Simulation summary

At the HSE06-D3//r2SCAN+rVV10 level, SiMe3Cl adsorbed on bare zinc-blende ZnS(110) (coverage 0.82 per nm², intact) (remark: the same calculation in r2SCAN+rVV10 missed its lab check) shows an adsorption energy E_ads (negative = exothermic) of -0.80 eV. According to RPBE-D3//r2SCAN+rVV10, CHF₃ adsorbed on Cl-terminated Si(111), with one Cl on each top Si atom (associative (non-dissociative) adsorption at 0.87 nm⁻²) (remark: not checked against measurements) has an adsorption energy E_ads (negative = exothermic) of -0.13 eV. According to r2SCAN+rVV10//rev-vdW-DF2, MoO₂(acac)2 adsorbed on Mo(321) precovered with 7.8 H per nm² (1.67 nm² cell, acac: acetylacetonate) (remark: the same calculation in rev-vdW-DF2 missed its lab check on clean surfaces) has an E_ads (negative if bound) of -7.16 eV. According to rev-vdW-DF2, H₂ adsorbed on Si-terminated Mo₃Si(110) precovered with 17.7 H per nm² (surface cell area 1.35 nm²) (remark: this method missed its lab check on clean surfaces; an adsorbed state may be short-lived; the search may have missed a lower arrangement of the layer) has an E_ads (negative if bound) of -0.22 eV and a change in adsorption energy relative to the clean surface (positive = weaker binding) of 0.16 eV. According to RPBE//rev-vdW-DF2, the Si₂Cl₆/NiSi(111) adsorption system (Ni/Si-terminated, 7.8 Ni/nm² preadsorbed) (surface cell area 1.16 nm²) (remark: the same calculation in rev-vdW-DF2 missed its lab check on clean surfaces; an adsorbed state may be short-lived) has an E_ads (negative if bound) of 0.54 eV. According to RPBE-D3//r2SCAN+rVV10, CH₄ on the bare GaP(110) surface (associative (non-dissociative) adsorption at 0.80 nm⁻²) (remark: the same calculation in r2SCAN+rVV10 missed its lab check) has an adsorption energy E_ads (negative = exothermic) of -0.15 eV. According to r2SCAN+rVV10//rev-vdW-DF2, AlH(CH₃)₂ adsorbed on the PF₃-precovered (3.0 nm⁻²), Al/Rh-terminated RhAl(110) surface (surface cell area 1.01 nm²) (remark: the same calculation in rev-vdW-DF2 missed its lab check on clean surfaces) has an E_ads (negative if bound) of -2.52 eV. At the RPBE//rev-vdW-DF2 level, CH₃ adsorbed on Al-terminated Al₃Ti(110) precovered with 15.0 F per nm² (surface cell area 1.4 nm²) (remark: the same calculation in rev-vdW-DF2 missed its lab check on clean surfaces; the surface itself rearranges; the layer rearranges into a lower form than its reference; may include a further rebuilding of the surface) shows an E_ads (negative if bound) of -2.33 eV and a change in adsorption energy relative to the clean surface (positive = weaker binding) of -0.72 eV. At the rev-vdW-DF2 level, Pt(CH₂CHCH₂)₂ adsorbed on Si-terminated PtSi(011) (axes b < a < c) precovered with 17.7 Pt per nm² (surface cell area 1.58 nm²) (remark: this method missed its lab check on clean surfaces; the surface itself rearranges) shows an E_ads (negative if bound) of -3.35 eV. According to r2SCAN+rVV10//rev-vdW-DF2, Cl(ads) on CoSi₂(111) (Si termination, I precoverage 6.3 nm⁻²) (surface cell area 1.12 nm²) (remark: the same calculation in rev-vdW-DF2 missed its lab check on clean surfaces; the layer has a lower arrangement that the search missed) has an E_ads (negative if bound) of -3.20 eV and a change in adsorption energy relative to the clean surface (positive = weaker binding) of 0.17 eV. At the rev-vdW-DF2 level, adsorbed BHF₂ on Pt(111) (remark: this method missed its lab check; some starts fell apart, so it may be short-lived) shows an E_ads (negative if bound) of -0.10 eV and a formation energy w.r.t. HF(g) + BH₃(g) + H₂(g) of -3.05 eV. According to ωB97M-V//r2SCAN+rVV10, TaCl₅ on the bare GaN(101̄0) surface (associative (non-dissociative) adsorption at 1.01 nm⁻²) (remark: not checked against measurements; partly dissociated, with a bond stretched by over 18%) has an adsorption energy E_ads (negative = exothermic) of -4.56 eV. According to r2SCAN+rVV10//rev-vdW-DF2, Ir(EtCp)(cod) adsorbed on Ir(211) precovered with 7.7 CO per nm² (1.82 nm² cell, cod: 1,5-cyclooctadiene) (remark: the same calculation in rev-vdW-DF2 missed its lab check on clean surfaces) has an E_ads (negative if bound) of -2.32 eV. At the RPBE-D3//r2SCAN+rVV10 level, acetylacetone (enol) adsorbed on hydroxylated monoclinic ZrO2(001), with 7.5 bridging OH per nm² (associative (non-dissociative) adsorption at 0.93 nm⁻²) (remark: not checked against measurements; at best metastable, as a reacted form is lower in r2SCAN+rVV10) shows an adsorption energy E_ads (negative = exothermic) of -0.84 eV. At the RPBE//rev-vdW-DF2 level, SiF₄ on Ru/Si-terminated RuSi(110) (CsCl type) with 12.3 F/nm² precoverage (surface cell area 0.97 nm²) (remark: the same calculation in rev-vdW-DF2 missed its lab check on clean surfaces; the surface itself rearranges; the layer rearranges into a lower form than its reference; an adsorbed state may be short-lived; the layer has a lower arrangement that the search missed; may include a further rebuilding of the surface) shows an E_ads (negative if bound) of 0.25 eV and a change in adsorption energy relative to the clean surface (positive = weaker binding) of 0.15 eV. According to RPBE//rev-vdW-DF2, Ru(acac)3 adsorbed on Al-terminated RuAl(100) precovered with 1.9 CH3CH(CH2)CH3 per nm² (1.61 nm² cell, acac: acetylacetonate) (remark: the same calculation in rev-vdW-DF2 missed its lab check on clean surfaces) has an E_ads (negative if bound) of -0.12 eV and a change in adsorption energy relative to the clean surface (positive = weaker binding) of 0.75 eV. At the r2SCAN+rVV10//rev-vdW-DF2 level, adsorbed WOCl₄ on the Si-terminated tetragonal-phase WSi₂(112) slab with a preadsorbed CH₃ coverage of 4.8 nm⁻² (surface cell area 1.24 nm²) (remark: the same calculation in rev-vdW-DF2 missed its lab check on clean surfaces; includes a transfer of charge that depends on the cell, and is probably overstated) shows an E_ads (negative if bound) of -0.86 eV. According to optB88-vdW//rev-vdW-DF2, Ru(C2H5)Cp(CO)2 adsorbed on Ru(0001) precovered with 7.5 CO per nm² (surface cell area 1.59 nm²) (remark: the same calculation in rev-vdW-DF2 missed its lab check on clean surfaces) has an E_ads (negative if bound) of -2.29 eV and a change in adsorption energy relative to the clean surface (positive = weaker binding) of 0.35 eV. At the r2SCAN+rVV10//rev-vdW-DF2 level, Al(CH2CHCH2)Cl2 adsorbed on Al-terminated NiAl(100) (remark: the same calculation in rev-vdW-DF2 missed its lab check) shows an E_ads (negative if bound) of -3.60 eV and a formation energy w.r.t. Al(s) + CH₄(g) + HCl(g) + H₂(g) of -2.05 eV. According to ωB97M-V//r2SCAN+rVV10, GaEt3 adsorbed on fluorinated β-Ga2O3(010), with 2.9 terminal F and 8.7 bridging F per nm² (associative (non-dissociative) adsorption at 0.73 nm⁻²) (remark: not checked against measurements; the surface is metastable, as it has a lower form; at best metastable, as a reacted form is lower in r2SCAN+rVV10) has an adsorption energy E_ads (negative = exothermic) of -1.20 eV. According to ωB97M-V//r2SCAN+rVV10, NO on the bare (101̄0) surface of wurtzite ZnO (associative (non-dissociative) adsorption at 0.75 nm⁻²) (remark: not checked against measurements) has an adsorption energy E_ads (negative = exothermic) of -0.38 eV. At the HSE06-D3//r2SCAN+rVV10 level, AsH₃(ads) on bare β-phase Si₃N₄(0001) (associative (non-dissociative) adsorption at 0.67 nm⁻²) (remark: not checked against measurements; the surface is metastable, as it has a lower form; at best metastable, as a reacted form is lower in r2SCAN+rVV10) shows an adsorption energy E_ads (negative = exothermic) of -1.76 eV. At the HSE06-D3//r2SCAN+rVV10 level, SiH(NMe2)3 adsorbed on a free monolayer of WS2 (coverage 0.72 per nm², intact) (remark: not checked against measurements) shows an adsorption energy E_ads (negative = exothermic) of -0.92 eV. According to rev-vdW-DF2, NiCp(NO) adsorbed on Si-terminated NiSi2(111) precovered with 7.8 Cl per nm² (surface cell area 1.15 nm²) (remark: this method missed its lab check on clean surfaces; an adsorbed state may be short-lived) has an E_ads (negative if bound) of -0.32 eV.